r²SCAN gives Ni2 Zn1 Zr1 [P4/mmm, tetragonal] (on the lattice of MgZrNi2) a density of states within about 0.2 eV of the Fermi level of 0.690 states/eV per atom, a mean Fermi velocity of 3.709 10⁵ m/s, a Drude plasma energy (mean over directions) of 4.614 eV, a Drude plasma energy (in the basal plane) of 4.705 eV, a Drude plasma energy (along c) of 4.427 eV and a resistivity times mean free path, ρλ (mean over directions) of 10.73 10⁻¹⁶ Ω m².
GGA-PBEsol predicts that 4H-Ag [P63/mmc, hexagonal] (+2% biaxial strain in the (0001) plane, other dimensions held) has a density of states within about 0.2 eV of the Fermi level of 0.279 states/eV per atom, a mean Fermi velocity of 13.41 10⁵ m/s and a mean in-plane stress, positive in tension of 4.692 GPa.
GGA-PBEsol gives Cd2 Mg1 Se4 Zn1 [P3m1, trigonal] a hole mass (harmonic mean over directions) of 0.279 m_e, a shear modulus (Hill average) of 16.57 GPa, a Young's modulus (Hill average) of 44.98 GPa, an elastic constant C11 of 74.78 GPa and an elastic constant C12 of 43.03 GPa.
r²SCAN gives MgBe2Zn2Se5 [R3m] (remark: without LO-TO splitting) a top optical phonon of 546 cm-1.
LDA gives KInS [P21/m] (remark: doubtful: it relaxed to a cell whose proportions differ from the given one's by over 8%; without LO-TO splitting) a top optical phonon of 244 cm-1.
mBEEF predicts that Ag1 Au1 Rb2 S2 [P-6m2, hexagonal] has an energy of formation of -0.74 eV/atom.
mBEEF predicts that Be2 Mg1 Se4 Zn1 [P-42m, tetragonal] has a volume of 20.7 Å³/atom.
Experiment gives TiO2 (phase not stated) a band gap of 3.2 eV (pure). LDA+U predicts that baddeleyite TiO2 has a theoretical band gap of 2.35 eV.
GGA-PBEsol gives MgFe2SiP [I4mm] (on the lattice of CdFe2SiP) a density of states within about 0.2 eV of the Fermi level of 0.712 states/eV per atom.
HISS gives Mn1 V2 [I4/mmm, tetragonal] a lowest optical phonon at the zone centre (negative if imaginary) of 274.3 cm⁻¹.
HSE predicts that C3 Ge2 Pb5 [I-4m2, tetragonal] has a volume of 23.3 Å³/atom.
r²SCAN gives Co3 Si1 [P63/mmc, hexagonal] (+3% biaxial strain in the (10-10) plane, other dimensions held) a density of states within about 0.2 eV of the Fermi level of 0.985 states/eV per atom, an energy relative to the unstrained cell of 34.51 meV/atom and a mean in-plane stress, positive in tension of 16.77 GPa.
rVV10 predicts that Bi4 Br1 I3 Se4 [Cm, monoclinic] has an energy of formation of -0.61 eV/atom.
GGA-PBEsol gives Cu1 In3 Sb2 Te2 [P-4m2, tetragonal] (-2% uniaxial strain along [100]) a volume of 31.9 Å³/atom.
SCAN+rVV10 predicts that Al2 Cu1 Ir1 W2 [F222, orthorhombic] has a volume of 14.5 Å³/atom.
r²SCAN gives B1 Hf2 Ru6 [Fm-3m, cubic] (on the lattice of Nb2Ru6B) a theoretical band gap of 0.00 eV.